Q: What does r2SCAN+rVV10 give for NaBiTe2 (R-3m)?
A: The net moment is 0.0 μB/atom.